monoclinic MgS₆Sr₅ [C2/m, No. 12] (+2.4% [010] uniaxial strain, lateral dimensions fixed) was studied in DFT-PBEsol, where its strain energy equals 4.207 meV per atom and its uniaxial stress (tension positive) equals 2.187 GPa. tetragonal Al₂Au₂Y [I4/mmm, No. 139] was studied in DFT-PBEsol, where its density of states N(E) averaged over approximately EF ± 0.2 eV equals 0.498 states/eV per atom, its direction-averaged Drude plasma frequency equals 5.961 eV, its Drude plasma frequency for light polarized in the basal plane equals 6.200 eV, its c-axis Drude plasma frequency equals 5.450 eV, its orientation-averaged ρλ product equals 10.66 10⁻¹⁶ Ω m² and its resistivity–mean free path product in the basal plane equals 9.874 10⁻¹⁶ Ω m². Within DFT-HSE06, cubic ordered Cd₀.₅Zn₀.₅Rh [Fm3̄m, No. 225] (remark: without LO-TO splitting) is found to have a highest optical phonon frequency at Γ of 212 1/cm. tetragonal As₃PdZr₂ [P4̄m2, No. 115] was studied in PET-MAD-S 1.6 (machine-learned potential) (remark: without LO-TO splitting), where its highest optical phonon frequency at Γ equals 228 1/cm. rhombohedral Pb₂SnTe₄Zn [R3̄m, No. 166] was studied in DFT-HSE06, where its ΔHf equals -0.3 eV atom⁻¹. Within SOGGA, orthorhombic MoNb₃Ru₂ [Cmmm, No. 65] (+0.75% (001) biaxial strain) is found to have a volume of 16 Å³/atom. Within r2SCAN+D3(BJ)-ATM, tetragonal ordered NaBr₀.₇₅I₀.₂₅ [I4̄2m, No. 121] (remark: doubtful) is found to have a hole effective mass mh* harmonically averaged over directions of 2.997 mₑ. orthorhombic As₅Ga₆P [C222, No. 21] was studied in GFN1-xTB (tight binding), where its volume equals 24 Å³/atom. CsNO3 [Pmmn] (-1% biaxial strain in the (100) plane) was studied in HSE06+BSE, where its lowest direct exciton binding energy equals 4.080 eV. rhombohedral Ga₃In₂P₄Sb [R3m, No. 160] was studied in SOGGA, where its ΔHf equals -0.2 eV atom⁻¹. cubic NNb [Pm3̄m, No. 221] was studied in DFT-PBEsol, where its lowest ω_opt(Γ) (< 0 if imaginary) equals 169.7 1/cm. Within DFT-HSE06, Y3Ru2Cd [P4/mmm] (on the lattice of Y3Ru2In) is found to have a density of states N(E) averaged over approximately EF ± 0.2 eV of 0.607 states/eV per atom.